Simulation summary

Calculations on thermal ALD of Ir on Ir(111) using sequential pulses of (MeCp)Ir(CHD), HI and H2 (doses: 10 Pa for 2 s then 100 Pa for 10 s then 100 Pa for 10 s, with 5 s purges, chd: 1,3-cyclohexadiene) with a mean-field microkinetic model on optB88-vdW//rev-vdW-DF2 (worse than guessing on published processes) (remark: this model missed its lab check; the model has no sink for the precursor's carbon, so any that stays limits growth; no growth of Ir, with solid C favoured; that may be false, as this functional puts deposition too far uphill) yield a net per-cycle Ir growth at 200 °C of 0.00 atoms/nm² and a net per-cycle Ir growth at 300 °C of 0.00 atoms/nm².
Calculations on a thermal ALD recipe for IrSi (pulse order: Ir(CH2CHCH2)(CO)3, Si3H8) on IrSi(011) with Si surface termination (b < a < c cell) (doses: 10 Pa for 2 s then 100 Pa for 10 s, with 5 s purges) with a mean-field microkinetic model on RPBE//rev-vdW-DF2 (worse than guessing on published processes) (remark: this model missed its lab check; growth from the precursor alone may be false; the model has no sink for the precursor's carbon, so any that stays limits growth; no growth of IrSi, with solid C favoured; that may be false, as this functional puts deposition too far uphill; not yet steady) yield a net per-cycle Ir growth at 100 °C of 0.00 atoms/nm² and a net per-cycle Si growth at 100 °C of 0.00 atoms/nm².